intermediate minimum on the potential energy surface for the gas-phase ligand exchange Co(CH2CHCH2)(CO)3 + AlH3 → CoH(CO)3 + AlH2(CH2CHCH2), singlet, with both the old and the new bonds, off the path by PBE0-D3(BJ)//ωB97X-D3(BJ) (ωB97X-V for some structures) (remark: not checked against measurements) → enthalpy at 298 K relative to the separated reactants -64.1 kJ/mol
amorphous InGaZnO_x (In/Ga/Zn molar ratio 3/2/1), Ga atom (bonded to 5 O; 3.49 Å from the defect) at an O vacancy (charge +2; the missing O was bonded to 2 In and 2 Ga; nearest metals In at 2.2 Å, Ga at 2.2 Å, Ga at 2.3 Å, In at 2.4 Å and In at 3.0 Å) by DFT (r2SCAN) (remark: not checked against measurements; a learned potential made the glass; includes a lasting rearrangement of the glass; without the cell's charged background, about 0.2 eV higher per unit of positive charge; with the core hole its sign may differ) → initial-state Ga 1s binding-energy shift (relative to its element's mean in the defect-free film) -0.03 eV, initial-state Ga 1s binding-energy shift (relative to the same atom without the defect) 0.14 eV
fluorinated β-Ga2O3(010) with 11.6 F/nm², ligand transfer F* + AlCl(CH3)2 → CH3* + AlFCl(CH3), which hands CH3 to a top Ga atom (originally bonded to 3 F and 2 O), 1.37 nm² cell by r2SCAN+rVV10 (remark: this method missed its lab check on barriers; a higher saddle may lie on the way; the saddle covers only a later part of the step; the saddle may be that of another motion; the surface is metastable, as it has a lower form) → activation barrier (from the start of the path) 0.09 eV, transition-state energy (relative to the separated reactants) -2.61 eV, overall barrier (largest rise from any state to a later one, desorption included) 1.89 eV
wurtzite CoO(0001) with 5.7 bridging OH per nm² (a model of cobalt's native oxide), HfCl4 adsorbed on a full inhibitor layer of acetic acid (bound by AcOH + OH* → C2H3O2* + H2O; 5.7 per nm²), less one molecule per cell,, 1.40 nm² cell by transition-state theory on HSE06-D3(BJ)//r2SCAN+rVV10 (remark: not checked against measurements; with estimated vibrations) → Arrhenius activation energy of molecular desorption (250 °C) 2.16 eV, log10 of the rate constant of molecular desorption in s⁻¹ (150 °C) -7.8, log10 of the rate constant of molecular desorption in s⁻¹ (250 °C) -2.8, log10 of the rate constant of molecular desorption in s⁻¹ (350 °C) 0.5
AlN (space group P63mc), ordered Be-for-Al substitution (1 per 8 Al sites), wurtzite structure, neutral Al7BeN8 cell of symmetry P3m1, in shear on (10-10) along [-12-10], other stresses relaxed by HSE06 on r2SCAN geometries (remark: on a coarse k-mesh that may miss the band edges) → band gap (from the highest filled to the lowest empty level, so zero if the guest adds carriers, at r2SCAN's highest stress) 0.00 eV
heavily Ga-doped Si3Ge (P-4m2) with 1.04% substitution on the Si sublattice (3.8×10²⁰ cm⁻³), ordered alloy, periodic array of neutral dopants, site beside 2 Si and 2 Ge, at the undoped r2SCAN lattice, site symmetry mm2, no spin-orbit coupling by TASK on r2SCAN geometries (remark: not checked against measurements; another form is close in energy, and other methods may prefer it) → Fermi level below the valence band edge (undoped host with as many holes in rigid bands) 0.209 eV, density of states at the Fermi level (undoped host with as many holes in rigid bands) 3e+21 per eV per cm³
amorphous InGaZnO_x (In/Ga/Zn molar ratio 2/1/1), Zn atom (with a share of the trapped electrons; neighbours O at 2.02, 2.10 and 2.18 Å; nearest metal Zn at 2.57 Å; 1.58 Å from the defect) at an O vacancy (charge 0; the missing O was bonded to 2 In and 2 Zn; nearest metals Zn at 1.6 Å, Zn at 1.9 Å, In at 2.1 Å, In at 2.5 Å and Ga at 3.4 Å) by DFT (r2SCAN) (remark: a learned potential made the glass) → gain of s electrons in the atom's sphere (relative to the same atom without the defect) 0.08
gas-phase dissociative ionization e⁻ + Si(OEt)2 → Si(OEt)⁺ + OEt + 2 e⁻ by ωB97M-V//ωB97X-D3(BJ) (remark: not checked against measurements; a structure keeps a stray imaginary mode) → thermochemical threshold energy at 0 K 10.68 eV
zinc-blende GaSb (space group F-43m), boron atom occupying an antimony lattice site, charge -2 by DFT-PBEsol → distance from B to Ga (the 4 nearest Ga) 2.13 Å
amorphous In-Ga-Zn oxide (In:Ga:Zn = 1:1:2), O atom (bonded to 3 In; 3.34 Å from the defect) at an O vacancy (charge 0; the missing O was bonded to 1 In, 1 Ga and 2 Zn; nearest metals Zn at 1.6 Å, Zn at 1.7 Å, In at 2.1 Å, Ga at 2.9 Å and Ga at 3.7 Å) by LAK on r2SCAN geometries (remark: such values missed their lab check; a learned potential made the glass; includes a lasting rearrangement of the glass) → quadrupole coupling C_Q of ¹⁷O 2.99 MHz
monoclinic HfO2 (space group P21/c), nitrogen interstitial defect, net spin 1 μB at charge 0 and 0 μB at charge -1 by hybrid DFT (HSE06) (remark: the host also self-traps holes; such barriers missed their lab check, and real ones can be far lower) → classical capture barrier from the configuration-coordinate curves (hole capture at charge -1) 0.31 eV, Marcus capture barrier (hole capture at charge -1) 0.13 eV
α-quartz SiO2 (space group P3221), phosphorus-magnesium pair (P_Si–Mg_Si), charge 0, spin 1/2, about C1 symmetry, nucleus: Si with 4 O at 1.60 to 1.65 Å, 1.65 Å from the atom with the most spin by hybrid DFT (HSE06) (remark: HSE06, which gave the structure, may spread the hole too far) → net spin on the atom (in its Voronoi cell) -0.005 electrons, net s spin on the atom (in its PAW sphere) -0.004 electrons, net p spin on the atom (in its PAW sphere) -0.008 electrons, net d spin on the atom (in its PAW sphere) 0.002 electrons
Cu (space group Fm-3m), substitutional Cl-S pair (both on Cu sites), 108-site supercell, 4.62 Å apart, on lattice sites 4.37 Å apart, sharing 2 host neighbours by PBEsol on rescaled r2SCAN geometries (remark: the same calculation in r2SCAN missed its lab check on indium's pairs in Cu and Ag; the interaction reaches far, so further shells and periodic images may matter) → binding energy (positive if they attract) -0.058 eV
bilayer van der Waals heterostructure of HfSe2 on GaSe with parallel AbbA CaB stacking, sites lettered from the bottom, anions in capitals, strained to a common lattice by rev-vdW-DF2 (remark: not checked against measurements; sensitive to the choice of valence shells) → energy relative to AbbA BcA stacking 13.84 meV per unit cell, interlayer spacing between the facing atomic planes 3.207 Å
the gas-phase protolysis MoOCl4 + HN(CH3)2 → MoO(N(CH3)2)Cl3 + HCl by ωB97X-D3(BJ) → activation entropy at 298 K and 1 bar (from separated reactants, singlet path) -171.9 J/(mol K), zero-point contribution to the activation enthalpy (from separated reactants, singlet path) -9.1 kJ/mol
the gas-phase dissociation InMe(NMe2)2⁻ → InMe(NMe2)⁻ + NMe2 by ωB97M-V//ωB97X-D3(BJ) (remark: not checked against measurements) → dissociation energy at 0 K 1.41 eV
LaPt2B (space group P6222), r2SCAN structure by LAK → mean Fermi velocity 4.56 ×10⁵ m/s
amorphous Al2O3 surface with an OH density of 7.2 nm⁻², reaction O-H* + HfI4 → O-HfI3* + HI, 1.11 nm² cell by ωB97M-V//r2SCAN+rVV10 (remark: r2SCAN+rVV10 missed its lab check on barriers; a higher saddle may lie on the way; a lower path may exist; one patch of a glass that a learned potential made; other bonds change too; the slab has a lower form) → transition-state energy (relative to the separated reactants) -1.63 eV
β-Si3N4 (0001) with surface densities of 6.0 nm⁻² for NH2 and 6.0 nm⁻² for NH, N atom (in C3H12HfN3; bonded to 2 H and Hf; one of 2 alike) of the adsorbed product of the step N-Hf(NH2)(NEtMe)2* + NH3 → N-Hf(NH2)2(NEtMe)* + HNEtMe (earlier: Hf(NEtMe)4 binds at N-H and loses NEtMe as HNEtMe, then NH3 replaces the grafted group's NEtMe with NH2, releasing HNEtMe), coverage 0.67 per nm² by r2SCAN+rVV10 (remark: the product may have lower forms) → bond length N-H 1.01 Å, bond length N-Hf 2.04 Å, height above the adsorbate-free surface's top heavy atom 3.0 Å
H⁻ + ZrCl2⁺ ion-pair channel of gas-phase ZrHCl2 under electron impact by ωB97M-V//ωB97X-D3(BJ) (remark: not checked against measurements) → thermochemical threshold energy at 0 K 9.56 eV
the 180° domain wall on (010) in polar orthorhombic (Pca21) Hf0.5Zr0.5O2, with the tetragonal pattern kept and the polar layers in register, cations ordered in planes that alternate along c, at -1% biaxial strain across the polar axis by r2SCAN+rVV10 (remark: not checked against measurements) → wall energy 410.1 mJ/m², barrier for the whole wall to move one step (with oxygen staying in its cation tetrahedron) 29.5 mJ/m², field that removes the barrier for the whole wall to move at 0 K (with oxygen staying in its cation tetrahedron) 2.3 MV/cm, change in polarization across the wall (with oxygen staying in its cation tetrahedron) 114.2 μC/cm², expansion across the wall 9 pm
Fe_3 on graphene, unreacted with the surface by DFT-PBEsol (remark: the same calculation in r2SCAN+rVV10 missed its lab check) → energy of the heaped or upright form less the flat-lying form -0.12 eV
Mo(110) surface with a 1/2 ML (2×1) oxygen overlayer in threefold sites, C atom (in C2H5; bonded to 2 H and C, and to 2 Mo of the surface) of reacted AlEt3 (split into C4H10Al (on O) and C2H5 (on Mo)), coverage 0.89 per nm² by r2SCAN on r2SCAN+rVV10 geometries (remark: other products may be lower) → Bader charge of C (ground state) -0.40 e, Bader charge of C (with the core hole, counting its charge) -1.20 e, adsorbate's gain of Bader electrons with the core hole (which overstates the charge transfer) 0.61
substitutional Ga at the Σ5(210)[001] symmetric tilt grain boundary in fcc Al, one Ga atom per 0.18 nm² of boundary, pulled along its normal at 0 K with the lateral lattice held, 32-site bicrystal 4.0 Å across at its narrowest with boundaries 15 Å apart by DFT (r2SCAN) (remark: not checked against measurements) → change in the ideal tensile strength from the clean boundary's -23.1 %
cation-deficient rocksalt Al0.75Sc0.25N with 6.25% Si and 2.08% compensating vacancies on the cation sublattice, stress-free, one quasi-random Al32Sc12Si3N48 cell by HSE06 on r2SCAN+rVV10 geometries (remark: this method missed its lab check) → calculated band gap (counting any defect levels) 2.94 eV
4H-SiC, silicon self-interstitial, 4H polytype, charge -2, C1 symmetry, local vibrational mode: the highest of 4 found about its light atoms, mostly of atoms other than the defect's Si by DFT (r2SCAN) (remark: further local modes may be missing; may lie within the host's longitudinal optical band) → harmonic wavenumber 976 cm-1
the gas-phase oxidative addition Ir(MeCp) + CH3OH → IrH(CH3O)(MeCp) by ωB97X-D3(BJ) → Hirshfeld charge on the Ir in the first reactant 0.03 e, O-H distance (reacting bond in the second reactant) 0.96 Å, O-H Mayer bond order (reacting bond in the second reactant) 0.98, Hirshfeld charge on the O in the second reactant -0.26 e
LiNbO3 (space group R3c), LiNbO3-type structure, in compression along [10-10], other stresses relaxed by DFT (r2SCAN) → transverse strain (along [-12-10], at 12% compressive strain) 2.3 %, transverse strain (along [-12-10], at 14% compressive strain) 2.6 %, transverse strain (along [-12-10], at 16% compressive strain) 2.9 %
an isolated pair of neutral P and Fe atoms, lowest electronic state found, relative to the separate atoms by scalar-relativistic r2SCAN (remark: not checked against measurements) → interaction energy (1.8 Å apart) -1.874 eV, interaction energy (2 Å apart) -2.569 eV
the reaction SiCl* + H* → HCl* + Si* on Ni-terminated δ-Ni2Si(100) (axes b < a < c) by r2SCAN+rVV10//rev-vdW-DF2 (remark: not checked against measurements; the surface itself rearranges) → reaction energy (each species adsorbed separately) 0.89 eV
gas-phase dissociative electron attachment e⁻ + GeMe2F → GeMe2 + F⁻ by CCSD(T)//ωB97X-D3(BJ) (remark: not checked against measurements; a structure keeps a stray imaginary mode) → thermochemical threshold energy at 0 K 1.01 eV
gallium zinc oxide (amorphous, 5 Ga per 1 Zn), O atom (neighbours Ga at 1.84 Å (which has 3 O), Ga at 1.87 Å (4 O), Ga at 1.94 Å (5 O); 2.93 Å from the defect) at an O vacancy holding one H (charge 0; as H on metal; the missing O was bonded to 2 Ga and 1 Zn; nearest metals Ga at 1.7 Å, Ga at 1.8 Å, Zn at 2.4 Å, Ga at 2.9 Å and Ga at 3.1 Å) by LAK on r2SCAN geometries (remark: a learned potential made the glass; this form is never the stable one in HSE06) → net s spin on the atom (in its PAW sphere) 0.005 electrons, net p spin on the atom (in its PAW sphere) 0.058 electrons